Calculated properties

At the HSE06 on r2SCAN geometries level, an H atom (neighbours Zn at 1.80 Å (which has 3 O), In at 1.91 Å (4 O); nearest O at 3.01 and 3.05 Å) at an O vacancy holding one H (charge +1; as H on metal; the missing O was bonded to 1 In and 3 Zn; nearest metals In at 2.0 Å, Zn at 2.1 Å, Zn at 2.3 Å, Zn at 3.1 Å and Zn at 3.2 Å) in amorphous In-Zn oxide (In:Zn = 1:5) (remark: such values missed their lab check, which had only other elements; a learned potential made the glass) shows a quadrupole coupling C_Q of ²H of 0.035 MHz and a field-gradient asymmetry η of 0.88.

According to LAK on r2SCAN geometries, an H atom (of a hydroxyl; nearest O at 0.982 and 1.79 Å; its O has Zn at 1.97 Å (which has 4 O), Zn at 2.00 Å (4 O), Zn at 2.38 Å (4 O)) at interstitial H (charge +1; as a hydroxyl; nearest metals Zn at 2.3 Å, Zn at 2.4 Å, Ga at 2.8 Å, Zn at 3.1 Å and Ga at 3.2 Å) in amorphous In-Ga-Zn oxide (In:Ga:Zn = 1:1:2) (remark: such values missed their lab check, which had only other elements; a learned potential made the glass) has a quadrupole coupling C_Q of ²H of 0.245 MHz and a field-gradient asymmetry η of 0.11.